Calculated properties

1. Mo3CrN4 [P-6m2], (11-20) surface, 4.2 Å film: SevenNet-l3i5 (machine-learned potential) specific surface energy 1.8 J/m2
2. rutile tin(IV) oxide(001) [P42/mnm, tetragonal], d_slab = 6.5 Å: revPBE+D3(BJ) specific surface energy 2.0 J/m2
3. monoclinic Cu2GeS3 [Cc], (010) surface, 17.0 Å film: MACE-MPA-0+D3(BJ) (machine-learned potential) specific surface energy 0.8 J/m2
4. Al2PAs [P-4m2], (100) surface, 6.0 Å film: PET-MAD-S 1.6 (machine-learned potential) specific surface energy 1.0 J/m2
5. B20 nickel monosilicide(001) [P213, cubic], d_slab = 6.7 Å: PET-OMat-S (machine-learned potential) specific surface energy 0.9 J/m2
6. C2TaZr(110) [P4/mmm, tetragonal], d_slab = 6.9 Å: PW91 (remark: doubtful: it includes the strain energy of another functional's geometry) specific surface energy 1.4 J/m2
7. BiRb3(0001) [P63/mmc, hexagonal], d_slab = 17.4 Å: DFT-PBE specific surface energy 0.1 J/m2
8. Mo4W(010) [Fmmm, orthorhombic], d_slab = 8.9 Å: DFT-PBEsol specific surface energy 3.2 J/m2